First-principles data

a-Zr-Ti-O (cation ratio Zr:Ti = 54:46) was studied in r²SCAN with HSE06's shift (remark: a learned potential made the glass), where its calculated Tauc bandgap E_g equals 4.18 eV and its index of refraction at 633 nm equals 2.303.
amorphous Zn40Si30W20Sn10 oxide was studied in DFT-r2SCAN (remark: a learned potential made the glass), where its static dielectric constant equals 10.0.
amorphous Si89Al11 oxynitride with 34% N was studied in r²SCAN+rVV10 (remark: a learned potential made the glass), where its gravimetric density equals 2.641 g cm⁻³, its E equals 129 GPa, its average cation coordination equals 4.01, its mean nearest-neighbour bond distance equals 1.688 Å and its per-atom formation energy equals -2.23 eV atom⁻¹.
amorphous Ge45As6Se49 was studied in r²SCAN with HSE06's shift (remark: a learned potential made the glass; this method failed a lab check: Tauc gap, between like materials), where its calculated Tauc bandgap E_g equals 0.897 eV.